β-Si3N4(0001) surface terminated with 6.0 NH2 and 6.0 NH per nm², band of the scissor of NH2 bonded to Si (one mode per cell) at the reacting site after the step N-H* + SiMe3Cl → N-SiMe3* + HCl, 1.5 nm² per periodic cell; DFT-PBEsol (remark: not checked against measurements; the product may have lower forms; rough, from few k-points); in-plane IR intensity per cell (x + y): 13 km/mol
Pca2₁ HfO2 with 6.25% Sr on cation sites, compensated by vacancies on 3.12% of O sites, relaxed lattice parameters and positions (zero stress), one Hf30Sr2O62 SQS, no configurational averaging; r2SCAN+rVV10 (remark: not checked against measurements); unit-cell edge length a: 5.258 Å; unit-cell edge b: 5.021 Å; lattice constant c: 5.094 Å
reaction of adsorbed HCOOH with adsorbed O to give adsorbed HCOO and adsorbed OH on Mo(110) pre-covered with 6.2 O atoms per nm², slab cell with a surface area of 1.12 nm²; harmonic transition-state theory on optB88-vdW//rev-vdW-DF2 (remark: the same calculation in rev-vdW-DF2 missed its lab check on clean surfaces' barriers; the layer rearranges into a higher form than its reference, and a lower one may exist); log10 k_fwd (s⁻¹ per site, unit coverages) at 200 °C: 12.3; log10 k_fwd (s⁻¹ per site, unit coverages) at 300 °C: 12.4; log10 k_fwd (s⁻¹ per site, unit coverages) at 400 °C: 12.5; log10 kb (s⁻¹ per site, unit coverages) at 300 °C: 7.8
wurtzite AlN alloyed with In at 16.7% of the cation sites, (0001) film, biaxial strain ε = -3%, one quasi-random cation arrangement in an Al40In8N48 cell; DFT-PBEsol (remark: the same calculation in r2SCAN+rVV10 missed its lab check); electronic dielectric constant in the basal plane: 4.90; high-frequency dielectric constant parallel to the c axis: 5.24
F⁻ formation from gaseous CoF(CO) by electron-induced ion-pair dissociation, leaving Co(CO)⁺; r2SCAN-D4//ωB97X-D3(BJ) (remark: not checked against measurements); thermodynamic threshold (T = 0 K): 9.56 eV
the reaction Al(CH3)2Cl2* + Ir(CO)3* → Ir(CH3)(CO)3* + Al(CH3)Cl2* on Al/Ir-terminated IrAl(110); rev-vdW-DF2 (remark: this method puts whole depositions too far uphill); ΔE_rxn (species adsorbed separately): -0.65 eV
amorphous SiO2 with 4.1 OH per nm², reaction O-H* + HfCp(OMe)3 → O-Hf(C5H5)(OMe)2* + MeOH (HfCp(OMe)3 = (cyclopentadienyl)trimethoxohafnium) at a full inhibitor layer of (dimethylamino)trimethylsilane (bound by SiMe3(NMe2) + H* → SiC3H9* + C2H7N; 2.8 per nm²), less one molecule per cell,, 1.45 nm² cell; r2SCAN+rVV10 (remark: not checked against measurements; one patch of a glass that a learned potential made; the slab has a lower form); ETS − E(separated reactants): -0.65 eV; energy barrier with respect to the adsorbed state: 0.10 eV; ΔETS, inhibited minus uninhibited surface, each at its best site: 0.49 eV; reaction energy with the products still adsorbed, referenced to the separated reactants: -1.21 eV; E(separated products) − E(separated reactants): -0.56 eV
InGaZnO4 (P2/m), Zn on Ga's site, Ga and Zn ordered in rows, charge 0, spin 1/2, about Cs symmetry, nucleus: O with 3 Zn at 1.98 to 1.99 Å and 1 Ga at 2.00 Å, 2.62 Å from the atom with the most spin; DFT-HSE06; smallest-magnitude principal value of the ¹⁷O hyperfine tensor: 3.77 MHz; ¹⁷O HFC principal value Aii (second largest in magnitude): 3.82 MHz; principal component of A(¹⁷O) with the largest absolute value: -40.1 MHz; core-polarization contribution to the ¹⁷O isotropic hyperfine coupling constant: 12.4 MHz
gas-phase reaction MgCp(nPr) → MgCp + nPr; a collision-limit estimate on PBE0-D3(BJ) (remark: not checked against measurements); upper-bound log10 k(p→∞) at 200 °C, with k in s⁻¹: -7.2; upper-bound log10 k(p→∞) at 300 °C, with k in s⁻¹: -2.7; upper-bound log10 k(p→∞) at 400 °C, with k in s⁻¹: 0.4
aqueous GeF3-SnH3 + F⁻ reaction (Ge–Sn cleavage, GeSn cluster model), 3 extra explicit H2O, [etchant] = 1 M, associative pathway; ωB97M-V/SMD//B3LYP-D4 (remark: this method missed its lab check; no saddle was found, so a constrained structure stands in for it; in ωB97M-V/SMD it lies below a neighboring minimum, so is no barrier from that side); Gibbs free energy of the first transition state (Ge-F bond formation) relative to the separated reactants at 25 °C: 31.4 kJ mol⁻¹
amorphous HfO2 with 6.7 OH per nm², reaction Hacac → acac* + H* (by O-H scission; Hacac = acetylacetone (enol)), 1.19 nm² cell; ωB97M-V//r2SCAN+rVV10 (remark: not checked against measurements; one patch of a glass that a learned potential made); reaction energy with the products still adsorbed, referenced to the separated reactants: -1.33 eV
ZnS (F-43m), slip by 1/2[1-10] on (111), in the shuffle set, with 2×10²⁰ free electrons per cm³; HSE06 on r2SCAN geometries (remark: not checked against measurements); unstable SFE with out-of-plane relaxation only: 939 mJ/m²